First-principles data

According to DFT (PBEsol), the Pt1 Sc1 Y1(101̄0) surface (P6̄2m, hexagonal) (6.1 Å slab) has a density of states within about 0.2 eV of the Fermi level of 1.591 states/eV per atom.
At the HSE06 hybrid DFT level, Fe4 Ru1 Zr5 (P4/mmm, tetragonal) shows a density of states within about 0.2 eV of the Fermi level of 0.524 states/eV per atom, a spin polarisation near the Fermi level of -23.36 % and a largest spin moment on one atom of 2.433 μB.